DFT results

According to r²SCAN, CoSrCO2 (space group P4/mmm) has a D(E) averaged from about 0.2 eV below to about 0.2 eV above EF of 0.470 states/eV per atom, a spin polarization P close to the Fermi level of -30.16 % and a largest on-site spin moment of 1.121 μB. According to B3LYP, PbTiO2S (space group P4/mmm) (on the lattice of CaTiO2S) has a computed bandgap of 0.97 eV. At the PBE level, CaCN2 (calcium carbodiimide) (space group R-3m) shows a computed bandgap of 3.58 eV. At the r²SCAN level, tistarite (titanium sesquioxide) (on the lattice of Fe2O3) (remark: doubtful) shows a D(E) averaged from about 0.2 eV below to about 0.2 eV above EF of 0.293 states/eV per atom.